{"compound": "Rh2CuAl", "space_group": "I4/mmm", "system": "lattice fixed to that of Pt2CuAl", "method": "r²SCAN", "density of states within about 0.2 eV of the Fermi level [states/eV per atom]": 0.987, "mean Fermi velocity [10⁵ m/s]": 3.613}
{"compound": "In5N2PAs2", "space_group": "R3m", "system": "+2.4% (0001) biaxial strain, out-of-plane dimension fixed", "method": "r²SCAN", "density of states within about 0.2 eV of the Fermi level [states/eV per atom]": 0.078, "energy relative to the unstrained cell [meV/atom]": 12.71, "mean in-plane stress, positive in tension [GPa]": 3.590}
{"compound": "KAgAsCl6", "space_group": "C2", "method": "TM", "remark": "doubtful: the average over energy may be far from the value at the Fermi level itself, and can even change the other way", "density of states within about 0.2 eV of the Fermi level [states/eV per atom]": 0.571}
{"compound": "Ti3Te", "space_group": "Pm-3m", "method": "PBEsol", "density of states within about 0.2 eV of the Fermi level [states/eV per atom]": 1.317, "Drude plasma energy (mean over directions) [eV]": 4.315, "resistivity times mean free path, ρλ (mean over directions) [10⁻¹⁶ Ω m²]": 8.644}
{"compound": "V3C", "space_group": "Cmcm", "method": "r2SCAN+D3(BJ)-ATM", "density of states within about 0.2 eV of the Fermi level [states/eV per atom]": 0.479}
{"compound": "NbPt3", "space_group": "Pm-3m", "system": "biaxially strained by +1% in the (001) plane", "method": "r²SCAN", "density of states within about 0.2 eV of the Fermi level [states/eV per atom]": 1.285, "mean Fermi velocity [10⁵ m/s]": 2.517, "energy relative to the unstrained cell [meV/atom]": 2.903, "mean in-plane stress, positive in tension [GPa]": 2.873}
{"compound": "palladium (Pd)", "space_group": "R-3m", "method": "PBEsol", "density of states within about 0.2 eV of the Fermi level [states/eV per atom]": 2.242, "mean Fermi velocity [10⁵ m/s]": 2.364, "Drude plasma energy (mean over directions) [eV]": 6.064, "Drude plasma energy (in the basal plane) [eV]": 6.585, "Drude plasma energy (along c) [eV]": 4.857, "resistivity times mean free path, ρλ (mean over directions) [10⁻¹⁶ Ω m²]": 4.631, "experimental value": "Pd (Fm-3m): plasma energy 5.67 eV (from infrared Drude fit, optical), plasma energy 5.5 eV"}
{"compound": "Cu3AsS4", "space_group": "P-43m", "system": "under uniaxial strain of +2% in the [110] direction", "method": "OFR2", "density of states within about 0.2 eV of the Fermi level [states/eV per atom]": 0.330, "energy relative to the unstrained cell [meV/atom]": 1.698, "uniaxial stress, positive in tension [GPa]": 1.346}
{"compound": "NbIrLi", "space_group": "P-62m", "method": "PBEsol", "remark": "doubtful", "density of states within about 0.2 eV of the Fermi level [states/eV per atom]": 0.771}
{"compound": "PbSi2CGe2", "space_group": "P3m1", "system": "biaxially strained by +2% in the (11-20) plane", "method": "r2SCAN+rVV10", "density of states within about 0.2 eV of the Fermi level [states/eV per atom]": 0.050, "energy relative to the unstrained cell [meV/atom]": 9.261, "mean in-plane stress, positive in tension [GPa]": 3.593}
{"compound": "ScZrRhCu", "space_group": "F-43m", "system": "biaxially strained by +2.25% in the (001) plane", "method": "vdW-DF3-opt2", "density of states within about 0.2 eV of the Fermi level [states/eV per atom]": 0.768, "mean Fermi velocity [10⁵ m/s]": 3.784, "energy relative to the unstrained cell [meV/atom]": 6.937, "mean in-plane stress, positive in tension [GPa]": 3.061}
{"compound": "Ta2SiC", "space_group": "P63/mmc", "system": "on the lattice of Ta2GaC", "method": "PBEsol", "density of states within about 0.2 eV of the Fermi level [states/eV per atom]": 0.490}
{"compound": "NbV2C2", "space_group": "R-3m", "method": "PBEsol", "density of states within about 0.2 eV of the Fermi level [states/eV per atom]": 0.517, "shear modulus (Hill average) [GPa]": 138.0, "Young's modulus (Hill average) [GPa]": 348.9, "elastic constant C11 [GPa]": 482.1, "elastic constant C12 [GPa]": 113.1, "elastic constant C13 [GPa]": 148.7}
{"compound": "SrMgIn2Zn2", "space_group": "P-3m1", "system": "lattice fixed to that of SrMgAg2Zn2", "method": "r2SCAN+rVV10", "density of states within about 0.2 eV of the Fermi level [states/eV per atom]": 0.323}
{"compound": "PtAuNi2Si2", "space_group": "P3m1", "method": "PBEsol", "density of states within about 0.2 eV of the Fermi level [states/eV per atom]": 0.376, "shear modulus (Hill average) [GPa]": 28.66, "Young's modulus (Hill average) [GPa]": 81.27, "elastic constant C11 [GPa]": 253.6, "elastic constant C12 [GPa]": 164.6, "elastic constant C13 [GPa]": 130.1}
{"compound": "TiMo2Ru", "space_group": "Immm", "system": "lattice fixed to that of TiV2Ru", "method": "r2SCAN+rVV10", "density of states within about 0.2 eV of the Fermi level [states/eV per atom]": 0.569, "mean Fermi velocity [10⁵ m/s]": 6.388}
{"compound": "Ni2In3", "space_group": "P-3m1", "method": "HSE06", "density of states within about 0.2 eV of the Fermi level [states/eV per atom]": 0.274}
{"compound": "Sr2CuO2F2", "space_group": "I4/mmm", "method": "WC", "density of states within about 0.2 eV of the Fermi level [states/eV per atom]": 0.103}
{"compound": "Cu3AsSe4", "space_group": "P-43m", "system": "at 0.5 GPa", "method": "vdW-DF3-opt2", "density of states within about 0.2 eV of the Fermi level [states/eV per atom]": 0.445}
{"compound": "TiPd5", "space_group": "Cmmm", "method": "mBEEF", "density of states within about 0.2 eV of the Fermi level [states/eV per atom]": 0.557}
{"compound": "L12 PtPd3", "space_group": "Pm-3m", "system": "-2% biaxial strain in the (001) plane", "method": "LDA", "density of states within about 0.2 eV of the Fermi level [states/eV per atom]": 1.895, "mean in-plane stress, positive in tension [GPa]": -4.838}
{"compound": "Ti3C", "space_group": "R-3c", "method": "mBEEF", "density of states within about 0.2 eV of the Fermi level [states/eV per atom]": 0.745}
{"compound": "Pt5AlSi", "space_group": "P4/mmm", "method": "r²SCAN", "density of states within about 0.2 eV of the Fermi level [states/eV per atom]": 0.435}
{"compound": "CaSn2Sb", "space_group": "P4/mmm", "method": "r2SCAN+D3(BJ)", "density of states within about 0.2 eV of the Fermi level [states/eV per atom]": 0.475}
{"compound": "Ti3Ta", "space_group": "Cmcm", "system": "lattice fixed to that of Ti3V", "method": "HSE06", "density of states within about 0.2 eV of the Fermi level [states/eV per atom]": 0.679}
{"compound": "MAX-phase Ti2AlN", "method": "HSE06", "density of states within about 0.2 eV of the Fermi level [states/eV per atom]": 0.359}
{"compound": "Y4P3Se", "space_group": "I4/mmm", "method": "HSE12s", "density of states within about 0.2 eV of the Fermi level [states/eV per atom]": 0.183}
{"compound": "CoPd3", "space_group": "P4/mmm", "system": "+1% biaxial strain in the (001) plane", "method": "LDA", "density of states within about 0.2 eV of the Fermi level [states/eV per atom]": 1.099, "mean Fermi velocity [10⁵ m/s]": 3.336, "spin polarisation near the Fermi level [%]": -45.23, "largest spin moment on one atom [μB]": 1.934, "mean in-plane stress, positive in tension [GPa]": 2.229, "experimental value": "unstrained CoPd3 (phase not stated): ordered moment 2 μB (for Co, neutron diffraction)"}
{"compound": "Be3HgS4", "space_group": "Cmmm", "method": "PBEsol", "density of states within about 0.2 eV of the Fermi level [states/eV per atom]": 0.090}
{"compound": "Ti3ZnGa3Ge2", "space_group": "P-62m", "method": "HSE06", "density of states within about 0.2 eV of the Fermi level [states/eV per atom]": 0.370}
{"compound": "ScHf3N4", "space_group": "Pm-3m", "method": "r²SCAN", "density of states within about 0.2 eV of the Fermi level [states/eV per atom]": 0.262}
{"compound": "CaYGaSi", "space_group": "Amm2", "method": "SCAN", "density of states within about 0.2 eV of the Fermi level [states/eV per atom]": 0.583}